DFT results

When C14H14MoO6 (P-1) is calculated with r²SCAN+rVV10 shifted to the HSE06 gap, the refractive index for 589 nm light polarised at an angle of 30° to the b-axis is 1.79, the principal refractive index at 589 nm (axis inclined 20° to c) is 1.91 and the refractive index at 589 nm in a direction 41° from the a axis is 1.93.

We ran r²SCAN+U shifted to the HSE06 gap on CoSb2O6 (P42/mnm) and found that its RI at 589 nm (polarization ⊥ c) is 2.05 and its refractive index n in the crystallographic c direction at λ = 589 nm is 2.14.

When Mg2In2SeS4 (P-3m1, no. 164) is calculated with r²SCAN+rVV10 shifted to the HSE06 gap, the RI at 589 nm (polarization ⊥ c) is 2.45 and the refractive index n in the crystallographic c direction at λ = 589 nm is 2.83.

We ran r²SCAN+rVV10 shifted to the HSE06 gap on NaCaCl3 (R-3, no. 148) and found that its RI at 589 nm (polarization ⊥ c) is 1.65 and its refractive index n in the crystallographic c direction at λ = 589 nm is 1.64.

When V9O17 (P-1) is calculated with r²SCAN+U shifted to the HSE06 gap, the principal refractive index at 589 nm (axis inclined 31° to c) is 2.06, the n(589 nm, E nearly ⊥ ac) is 2.73 and the refractive index at 589 nm in a direction 30° from the a axis is 2.85.

When K2NiMo2O8 (Cmce) is calculated with r²SCAN+U shifted to the HSE06 gap, the real part of the refractive index for E ∥ a at 589 nm is 1.88, the n (E ∥ b, λ = 589 nm) is 1.89 and the refractive index n in the crystallographic c direction at λ = 589 nm is 1.90.

We ran r²SCAN shifted to the HSE06 gap on CsPuWO6 (Imma) and found that its real part of the refractive index for E ∥ a at 589 nm is 2.25, its n (E ∥ b, λ = 589 nm) is 2.46 and its refractive index n in the crystallographic c direction at λ = 589 nm is 2.31.

We ran r²SCAN+rVV10 shifted to the HSE06 gap on NpOCl3 (P42/mnm) and found that its RI at 589 nm (polarization ⊥ c) is 2.10 and its refractive index n in the crystallographic c direction at λ = 589 nm is 2.09.